Simulation summary

When Lu2S3 (space group R-3c) is calculated with r2SCAN, the V$_{zz}$(Lu) is 1.22 ×10²¹ V/m², the quadrupole asymmetry parameter for lutetium is 0.00, the Lu quadrupolar coupling constant C$_Q$ (absolute value) is 103 MHz, the highest nuclear quadrupole resonance frequency of lutetium is 22.1 MHz, the V$_{zz}$(S) is -2.54 ×10²¹ V/m² and the quadrupole asymmetry parameter for sulfur is 0.21.
When monoclinic Ir$_2$RhCoLa$_8$ (space group P2/m, no. 10) is calculated with r2SCAN, the V$_{zz}$(Co) is -6.50 ×10²¹ V/m², the quadrupole asymmetry parameter for cobalt is 0.29, the Co quadrupolar coupling constant C$_Q$ (absolute value) is 66.0 MHz, the highest nuclear quadrupole resonance frequency of cobalt is 14.0 MHz, the V$_{zz}$(Rh) is 8.14 ×10²¹ V/m² and the quadrupole asymmetry parameter for rhodium is 0.86.
When triclinic NiGaB$_2$O$_6$ (space group P-1, no. 2) is calculated with r2SCAN+U, the V$_{zz}$(Ni) is -5.88 ×10²¹ V/m², the quadrupole asymmetry parameter for nickel is 0.06, the Ni quadrupolar coupling constant C$_Q$ (absolute value) is 23.0 MHz, the highest nuclear quadrupole resonance frequency of nickel is 11.5 MHz, the V$_{zz}$(Ga) is -6.34 ×10²¹ V/m² and the quadrupole asymmetry parameter for gallium is 0.25.
We ran r2SCAN+U on orthorhombic MnFeO$_4$B (space group Pnma, no. 62) and found that its V$_{zz}$(B) is 2.70 ×10²¹ V/m², its quadrupole asymmetry parameter for boron is 0.23, its B quadrupolar coupling constant C$_Q$ (absolute value) is 2.65 MHz and its highest nuclear quadrupole resonance frequency of boron is 1.34 MHz.
When trigonal MnZnMgF$_6$ (space group P-31c, no. 163) is calculated with r2SCAN+U, the V$_{zz}$(F) is -6.41 ×10²¹ V/m² and the quadrupole asymmetry parameter for fluorine is 0.76.
When rhombohedral Ag$_2$TlNaCl$_6$ (space group R3, no. 146) is calculated with r2SCAN+rVV10, the V$_{zz}$(Na) is 0.13 ×10²¹ V/m², the quadrupole asymmetry parameter for sodium is 0.00, the Na quadrupolar coupling constant C$_Q$ (absolute value) is 0.327 MHz, the highest nuclear quadrupole resonance frequency of sodium is 0.164 MHz, the V$_{zz}$(Tl) is 0.59 ×10²¹ V/m² and the quadrupole asymmetry parameter for thallium is 0.00.
We ran r2SCAN+rVV10 on triclinic C$_5$H$_5$NICl (space group P-1, no. 2) and found that its V$_{zz}$(N) is 1.86 ×10²¹ V/m², its quadrupole asymmetry parameter for nitrogen is 0.12, its N quadrupolar coupling constant C$_Q$ (absolute value) is 0.921 MHz, its highest nuclear quadrupole resonance frequency of nitrogen is 0.719 MHz, its V$_{zz}$(I) is 5.23 ×10²¹ V/m² and its quadrupole asymmetry parameter for iodine is 0.21.
When orthorhombic RhNiY$_6$ (space group Pmc2$_1$, no. 26) is calculated with r2SCAN, the V$_{zz}$(Ni) is 6.26 ×10²¹ V/m², the quadrupole asymmetry parameter for nickel is 0.45, the Ni quadrupolar coupling constant C$_Q$ (absolute value) is 24.5 MHz, the highest nuclear quadrupole resonance frequency of nickel is 12.7 MHz, the V$_{zz}$(Rh) is 11.9 ×10²¹ V/m² and the quadrupole asymmetry parameter for rhodium is 0.54.
When monoclinic Cu$_2$Rb$_3$CsAs$_2$ (space group Pm, no. 6) is calculated with r2SCAN+rVV10, the V$_{zz}$(Cs) is -8.25 ×10²¹ V/m², the quadrupole asymmetry parameter for cesium is 0.22, the Cs quadrupolar coupling constant C$_Q$ (absolute value) is 0.684 MHz, the highest nuclear quadrupole resonance frequency of cesium is 0.146 MHz, the V$_{zz}$(Cu) is -9.29 ×10²¹ V/m² and the quadrupole asymmetry parameter for copper is 0.08.
We ran r2SCAN on orthorhombic RuSi (space group Pnma, no. 62) and found that its V$_{zz}$(Ru) is 5.91 ×10²¹ V/m², its quadrupole asymmetry parameter for ruthenium is 0.62, its Ru quadrupolar coupling constant C$_Q$ (absolute value) is 65.7 MHz, its highest nuclear quadrupole resonance frequency of ruthenium is 18.5 MHz, its V$_{zz}$(Si) is -3.58 ×10²¹ V/m² and its quadrupole asymmetry parameter for silicon is 0.93.
We ran r2SCAN on triclinic Mo$_2$YLiO$_8$ (space group P-1, no. 2) and found that its V$_{zz}$(Li) is 0.102 ×10²¹ V/m², its quadrupole asymmetry parameter for lithium is 0.77, its Li quadrupolar coupling constant C$_Q$ (absolute value) is 0.099 MHz, its highest nuclear quadrupole resonance frequency of lithium is 0.054 MHz, its V$_{zz}$(Y) is -1.98 ×10²¹ V/m² and its quadrupole asymmetry parameter for yttrium is 0.68.
When rhombohedral IrScBa$_3$O$_6$ (space group R-3c, no. 167) is calculated with r2SCAN, the V$_{zz}$(Ba) is 11.9 ×10²¹ V/m², the quadrupole asymmetry parameter for barium is 0.05, the Ba quadrupolar coupling constant C$_Q$ (absolute value) is 68.0 MHz, the highest nuclear quadrupole resonance frequency of barium is 34.0 MHz, the V$_{zz}$(Sc) is -5.74 ×10²¹ V/m² and the quadrupole asymmetry parameter for scandium is 0.00.
We ran r2SCAN+U+rVV10 on MnZrI6 (space group P-31c) and found that its V$_{zz}$(Mn) is -0.25 ×10²¹ V/m², its quadrupole asymmetry parameter for manganese is 0.00, its Mn quadrupolar coupling constant C$_Q$ (absolute value) is 1.99 MHz, its highest nuclear quadrupole resonance frequency of manganese is 0.596 MHz, its V$_{zz}$(Zr) is -0.35 ×10²¹ V/m² and its quadrupole asymmetry parameter for zirconium is 0.00.
When monoclinic VTaSe$_3$ (space group C2/m, no. 12) is calculated with r2SCAN+rVV10, the V$_{zz}$(Ta) is -20.1 ×10²¹ V/m², the quadrupole asymmetry parameter for tantalum is 0.67, the Ta quadrupolar coupling constant C$_Q$ (absolute value) is 1539 MHz, the highest nuclear quadrupole resonance frequency of tantalum is 314 MHz, the V$_{zz}$(V) is -3.95 ×10²¹ V/m² and the quadrupole asymmetry parameter for vanadium is 0.90.
When rhombohedral NbTeSe (space group R3m, no. 160) is calculated with r2SCAN+rVV10, the V$_{zz}$(Se) is -2.72 ×10²¹ V/m² and the quadrupole asymmetry parameter for selenium is 0.00.
When Zr4C2SbTe (space group P-6m2) is calculated with r2SCAN, the V$_{zz}$(C) is 0.17 ×10²¹ V/m², the quadrupole asymmetry parameter for carbon is 0.00, the V$_{zz}$(Sb) is -18.0 ×10²¹ V/m², the quadrupole asymmetry parameter for antimony is 0.00, the Sb quadrupolar coupling constant C$_Q$ (absolute value) is 237 MHz and the highest nuclear quadrupole resonance frequency of antimony is 71.0 MHz.